{"compound": "ordered Hf₀.₅Zr₀.₅O₂", "space_group": "Pc", "system": "point defect Fe(Hf), total magnetic moment 6 μB for q = 0 and 5 μB for q = -1", "method": "r2SCAN", "remark": "the same atoms are lower as another defect; the spin is unsure; such energies were too low in their lab check", "vertical emission energy for radiative capture of an electron by the defect in charge state 0 [eV]": 3.24}
{"compound": "monoclinic hafnium(IV) oxide", "system": "C(O)-Si(Hf) pair, 4-fold Hf-coordinated O site, mean distance 2.20 Å, total magnetic moment 0 μB for q = +2 and 1 μB for q = +1, metastable configuration for q = +2", "method": "r2SCAN", "remark": "it has rearranged away from the named sites; one charge is never the lowest (negative U); the host also self-traps holes; such energies were too low in their lab check", "vertical emission energy for radiative capture of a hole by the defect in charge state +1 [eV]": 0.43, "vertical excitation energy from the VBM to the defect level, initial charge state +2 [eV]": 2.76}
{"compound": "4H-carborundum", "system": "Ge(Si)-V(Si) pair, both on k sites of Si, spin moment 2 μB in charge state -2 and 1 μB in charge state -3", "method": "HSE06", "remark": "the spin is unsure; the pair isn't bound at some charges; such energies were too low in their lab check", "vertical emission energy for radiative capture of an electron by the defect in charge state -2 [eV]": 0.11, "vertical defect-to-conduction-band transition energy, initial charge -3 [eV]": 0.79, "vertical emission energy for radiative capture of a hole by the defect in charge state -3 [eV]": 2.35, "vertical excitation energy from the VBM to the defect level, initial charge state -2 [eV]": 3.03}
{"compound": "beta-trisilicon tetranitride", "system": "V(N)-Hᵢ pair, on N bonded to 3 Si at 1.73 Å on average, magnetization 0 μB per cell at charge +2 and 1 μB per cell at charge +1", "method": "HISS", "remark": "one charge is never the lowest (negative U); such values missed their lab check", "vertical emission energy for radiative capture of an electron by the defect in charge state +2 [eV]": 2.06, "vertical defect-to-conduction-band transition energy, initial charge +1 [eV]": 5.45, "vertical emission energy for radiative capture of a hole by the defect in charge state +1 [eV]": 1.18, "vertical excitation energy from the VBM to the defect level, initial charge state +2 [eV]": 4.57}
{"compound": "monoclinic zirconium(IV) oxide", "system": "point defect Bi(Zr), total magnetic moment 0 μB for q = +1 and 1 μB for q = 0", "method": "DD-r²SCAN", "remark": "one charge is never the lowest (negative U); such values missed their lab check", "vertical emission energy for radiative capture of an electron by the defect in charge state +1 [eV]": 2.34, "vertical defect-to-conduction-band transition energy, initial charge 0 [eV]": 4.60}